DFT results

Q: What does r²SCAN on HSE06 geometries give for an Al-on-Ga substitution next to a Ca-on-Ga substitution in wurtzite gallium(III) nitride (charge +1, spin 1, about C1 symmetry, nucleus: Ga with 4 N at 1.93 to 1.96 Å, 1.96 Å from the atom with the most spin) (remark: the isotropic part lacks core polarization; in a test radical the isotropic part was over 25% off the all-electron value)?
A: The isotropic hf interaction constant a of ⁶⁹Ga is -45.1 MHz and the ⁶⁹Ga anisotropic hyperfine parameter b (A∥ = a + 2b) is 1.24 MHz.